We ran r2SCAN+rVV10 on B18Cl24Lu8O27 (P3) and found that its bulk modulus B is 26 GPa. We ran r²SCAN on brannerite-type MgO6V2 and found that its bulk modulus B is 59 GPa. We ran r2SCAN+rVV10 on K2Na2O5W (C2/m) and found that its bulk modulus B is 55 GPa. We ran r²SCAN on CaN2Nb2 (R-3m) and found that its bulk modulus B is 200 GPa. We ran r²SCAN on AlNaSe2 (I4/mcm) and found that its bulk modulus B is 32 GPa. We ran r²SCAN on B6ScTiV2 (Amm2) and found that its bulk modulus B is 248 GPa. When BaC6 (R-3m) is calculated with r²SCAN, the bulk modulus B is 145 GPa. We ran r²SCAN on Ni3S4U (Pm-3n) (no spin) and found that its bulk modulus B is 126 GPa. When BaNiTiSeS2 (Cmcm) (no spin) is calculated with r²SCAN, the bulk modulus B is 69 GPa. We ran r²SCAN on IrLa2Rh (Amm2) and found that its bulk modulus B is 87 GPa. When EuMgIn3 (I-4m2) is calculated with PBE, the bulk modulus B is 38 GPa. When Au3Bi2CaCs (P-3m1) is calculated with r2SCAN+rVV10, the bulk modulus B is 17 GPa.